DFT results

When gaseous Ge(OH)(iPr-amd)⁻ (doublet, rearranged, anion of: (N,N'-diisopropylacetamidinato)(hydroxo)germanium) is calculated with ωB97X-D3(BJ) (remark: the ion is at best metastable), the Hirshfeld charge on the Ge atom is -0.10 e and the Hirshfeld spin population on the Ge atom is 0.73.